First-principles data

rubidium silicofluoride (No. 225) by an estimate of Eu²⁺'s light (r2SCAN+U ΔSCF and a learned potential's force constants) → estimated spectral width of the luminescence band of divalent europium at 300 K 158 meV